First-principles data

## OH/H-terminated AlN(101̄0) (one OH on each top-layer Al, one H on each top-layer N), C atom (bonded to 3 H and Ga; one of 3 alike) of intact adsorbed GaMe3, coverage 1.08 × 10¹⁴ cm⁻²
r²SCAN+rVV10 results
remark: the surface is metastable, as it has a lower form
minimum C–H bond length: 1.09 Å
length of the longest carbon–hydrogen bond: 1.10 Å
bond distance R(C–Ga): 1.99 Å
height along the surface normal, measured from the adsorbate-free slab's topmost heavy atom: 1.9 Å

## clean Co(0001), C atom (bonded to 2 H, C and Ga; C-C 1.52 Å, C-Ga 2.00 Å) of intact adsorbed GaEt3, coverage 1.19 × 10¹⁴ cm⁻²
r²SCAN+rVV10 results
remark: at best metastable, as a reacted form is lower
minimum C–H bond length: 1.09 Å
length of the longest carbon–hydrogen bond: 1.10 Å
height along the surface normal, measured from the adsorbate-free slab's topmost heavy atom: 3.3 Å